Computed values

transition-state theory on optB88-vdW//r²SCAN+rVV10 (no better than guessing on published processes) run on H:Si(110) with one H per top Si atom vs a-SiO2 (4.1 OH nm⁻²), initial uptake of Ge2H6 with no inhibitor, precursor pressure of 10 Pa (remark: r2SCAN+rVV10 missed its lab check on sticking probabilities; first steps on ideal surfaces, not a film's selectivity; one patch of a glass that a learned potential made; the slab has a lower form; this approach missed its lab check on selectivity; uptake on H-terminated Si(110) is rough) finished: log10 of the uptake rate on H-terminated Si(110) over that on SiO2 (400 °C) = -6.8, log10 of the uptake rate on H-terminated Si(110) over that on SiO2 (500 °C) = -5.8, log10 of the uptake rate on H-terminated Si(110) over that on SiO2 (600 °C) = -5.0